First-principles data

compound, space group, functional, formation energy [eV atom⁻¹]
Ba₂ZnV₂O₈, P2₁/c, r2SCAN, -2.84
Ba₃ZrRuO₇, I4mm, r2SCAN, -2.82
Sc3Ni2Ru, P4/mmm, r2SCAN, -0.54
PbIBr₂, C2/m, r2SCAN+rVV10, -0.74
TmBiCl₆, C2, r2SCAN+rVV10, -1.95
Pd15CuIn4, P4/mmm, r2SCAN, -0.39
CsBaCrO₄, P2₁/m, r2SCAN+U, -2.39
Bi₃(Se₂O₅)(SeO₃)₃F, P2₁, r2SCAN, -1.10
RbPdTl, P2₁/m, r2SCAN, -0.21
TiTaMoAl, P4mm, r2SCAN, -0.31
CsGdO2, P63/mmc, r2SCAN, -2.81
AgC₃O₂N₄H₃, P1̄, r2SCAN+rVV10, -0.17